Calculated properties

According to HSE06 on r2SCAN geometries, the P-4m2 phase of Si3Ge in which boron substitutes for 4.17% of the silicon atoms (1.5×10²¹ dopants per cm³) (ordered alloy, periodic array of neutral dopants, site beside 4 Si, at the undoped r2SCAN lattice, site symmetry -42m, no spin-orbit coupling) (remark: not checked against measurements; another form is close in energy, and other methods may prefer it) has an energy of the conduction valley at 0.33 of the way from Γ to Z relative to the band edge (undoped host) of 0.180 eV and a change on doping in the energy of the conduction valley at 0.33 of the way from Γ to Z relative to the band edge of 0.077 eV.
At the HSE06-D3(BJ)//r2SCAN+rVV10 level, the reaction CH3Cl(g) → CH3* + Cl* (dissociative adsorption) at two neighbouring top atoms (bare Si and bare Si) on otherwise H-passivated 4H-SiC(0001) (lateral cell area of 0.98 nm²) (remark: r2SCAN+rVV10 missed its lab check on barriers; a spin crossing wasn't calculated) shows an E_a from the adsorbed state of 0.38 eV, an energy barrier of the reverse step of 5.01 eV and an effective energy barrier (largest climb from any state to any later state on the path) of 0.38 eV.